According to PBEsol, Pb8Se3S3 in C2/m has a D(E) averaged from about 0.4 eV below to about 0.4 eV above EF of 0.357 states/eV per atom. At the r2SCAN+D3(BJ) level, ZrTiSe3Te in No. 156 (remark: doubtful) shows a D(E) averaged from about 0.4 eV below to about 0.4 eV above EF of 0.248 states/eV per atom.